According to r2SCAN ΔSCF on r2SCAN+rVV10 geometries, a C atom (in C4H12NSi; bonded to 3 H and N; one of 2 alike) of reacted SiMe2(NMe2)2 (split into C4H12NSi (on Hf and O) and C2H6N (on Hf)) on HfO2(-111) (monoclinic, clean surface) (surface coverage 0.76 nm⁻²) (remark: not checked against measurements; other products may be lower) has a C 1s CLS (ref.: C bonded to 3 H and 1 N in BDMADMS gas) of 0.26 eV.

At the HSE06 ΔSCF on r2SCAN+rVV10 geometries level, a C atom (in C7H9O3Ru; bonded to 2 H and 2 C) of the adsorbed product of the step O-Ru(EtCp)* + O3 → O-Ru(EtCpO3)* (earlier: Ru(EtCp)(dmpd) binds at O-H and loses dmpd as Hdmpd; dmpd = 2,4-dimethylpentadienyl) on (101) surface of α-cristobalite SiO2 with a single-silanol density of 4.9 nm⁻² (surface coverage 0.61 nm⁻²) (remark: not checked against measurements; the product may have lower forms) shows a core-level C 1s binding-energy shift (relative to C bonded to 2 H and 2 C in gaseous Ru(EtCp)(dmpd)) of -0.09 eV.